Compound & Symmetry & System & Method & Result \\
\hline
KAg2PS4 & I-42m & - & HSE06 & calculated smallest valence-to-conduction band separation at the same k-point 2.62 eV \\
tetragonal La$_{2}$Ni$_{4}$CuGe$_{3}$(112) surface & P$\bar{4}$m2 & spin polarization neglected & r²SCAN & work function Φ 3.62 eV \\